beta-Nb<sub>2</sub>N, V<sub>N</sub> (q = 0) (site 2 of 2), 27-atom supercell, N-rich conditions
functional: MACE-MPA-0 (machine-learned potential)
E<sub>f</sub>: 3.3 eV

CoNiPt<sub>6</sub>Si<sub>8</sub> (space group Cm)
functional: PBEsol
density of electronic states g(E) within roughly 0.4 eV on either side of the Fermi level: 0.257 states/eV per atom
NiPt<sub>3</sub>Si<sub>4</sub>–CoPt<sub>3</sub>Si<sub>4</sub> mixing energy (Pm endmembers as reference): -1.519 meV atom⁻¹